Formula, Case, Method, Remark, Minimum adsorbate–substrate bond length d(Cl–Co) [angstrom], Longest adsorbate–surface Cl–Co bond [angstrom], z − z(top heavy atom of the adsorbate-free surface) [angstrom]
pristine cobalt (0001) substrate, "Cl atom (bonded to 3 Co of the surface; one of 4 alike) of reacted GeCl4 (split into Ge (on Co) and 4 × Cl (on Co)), coverage 1.19 per nm²", r2SCAN+rVV10, other products may be lower, 2.31, 2.37, 1.9